First-principles data

With DD-r²SCAN + one-dimensional multiphonon theory with HSE06 coupling, we obtain for a Ge monovacancy (V_{Ge}) in zinc-blende GeSi (atomically ordered alloy, net magnetization 1 μB/cell (q = -1), 2 μB/cell (q = -2)) (remark: the same atoms are lower as another defect; the spin is unsure; from an extrapolated curve; other routes probably dominate; such values missed their lab check badly, and real capture can be far faster) a direct multiphonon hole capture cross-section at 300 K, charge state -2 of 3e-23 cm².
With HSE06 + one-dimensional multiphonon theory, we obtain for a Se-on-N substitution (Se_{N}) in β-N4Si3 (N site, CN = 3 (Si), d_avg = 1.73 Å, M = 0 μB (q = +1), 1 μB (q = 0), metastable at q = +1) (remark: one charge is never the lowest (negative U); one vibration describes it poorly; from an extrapolated curve; near or past the s-wave limit, so it only shows fast capture; such values missed their lab check badly, and real capture can be far faster) an electron trapping cross-section at 300 K, direct multiphonon mechanism, trap charge +1 before capture of 2.7e-13 cm², an electron trapping cross-section at 150 K, direct multiphonon mechanism, trap charge +1 before capture of 5e-13 cm², an electron trapping cross-section at 450 K, direct multiphonon mechanism, trap charge +1 before capture of 1.8e-13 cm², a nonradiative electron capture coefficient at 300 K, direct multiphonon emission, for a center initially in charge state +1 of 3.7e-06 cm³/s and a local Arrhenius activation energy of the electron-capture cross-section σ_n at about 300 K, trap charge +1 before capture of -0.02 eV.
With HSE06 + one-dimensional multiphonon theory, we obtain for a Ti interstitial (Ti_{i}) in wurtzite GaN (N↑ − N↓ equivalent to 0 μB at q = +4 and 1 μB at q = +3) (remark: an unsure charge correction; from an extrapolated curve; other routes probably dominate; such values missed their lab check badly, and real capture can be far faster) an electron trapping cross-section at 300 K, direct multiphonon mechanism, trap charge +4 before capture of 4e-23 cm², an electron trapping cross-section at 150 K, direct multiphonon mechanism, trap charge +4 before capture of 5.1e-24 cm², an electron trapping cross-section at 450 K, direct multiphonon mechanism, trap charge +4 before capture of 4.6e-22 cm², a nonradiative electron capture coefficient at 300 K, direct multiphonon emission, for a center initially in charge state +4 of 1e-15 cm³/s and a local Arrhenius activation energy of the electron-capture cross-section σ_n at about 300 K, trap charge +4 before capture of 0.13 eV.
Calculations on the Mg–vacancy complex (Mg_{Si}–V_{C}) in 4H-CSi (C_h–Si_k site pair, total magnetization 0 μ_B (q = 0) and 1 μ_B (q = -1)) with DD-r²SCAN + one-dimensional multiphonon theory with HSE06 coupling (remark: from an extrapolated curve; such values missed their lab check badly, and real capture can be far faster) yield an electron trapping cross-section at 300 K, direct multiphonon mechanism, trap charge 0 before capture of 1e-16 cm².